an O vacancy near the interface of amorphous Al2O3 on amorphous SiO2, 0.5 Å into the amorphous SiO2 from interface 1
functional: HSE06
remark: one site in one model; shallow levels aren't counted; the defect moves or rebonds away from this site; includes a wider rearrangement of the stack
equilibrium trap charge state with EF at Ev of a-Al2O3: 2 e
stable defect charge for the Fermi level at the bottom of the conduction band of amorphous Al2O3: -2 e